wurtzite gallium mononitride (space group P6₃mc), iron–sulfur defect pair (FeGa–SN), charge +1, spin 5/2, about C3v symmetry, nucleus: Ga with 4 N at 1.93 to 1.96 Å, 2.92 Å from the atom with the most spin, mean of 3 alike by r2SCAN on HSE06 geometries (remark: the isotropic part lacks core polarization; in a test radical the isotropic part was over 25% off the all-electron value) → isotropic hf interaction constant a of ⁶⁹Ga 6.42 MHz, anisotropic part (A∥ − a_iso)/2 of the ⁶⁹Ga hyperfine interaction 1.14 MHz